First-principles data

PBEsol on HSE06 geometries run on hexagonal lanthanum sesquioxide, (V(La)–Ge(La)) defect complex, charge -1, spin 1/2, about C1 symmetry, nucleus: La with 7 O at 2.33 to 2.73 Å, 2.59 Å from the atom with the most spin (remark: this charge is never the stable one; the isotropic part lacks core polarization) finished: ¹³⁹La isotropic hyperfine coupling constant = -15.7 MHz, anisotropic HF constant b of ¹³⁹La (defined by A∥ = a + 2b) = 23.8 MHz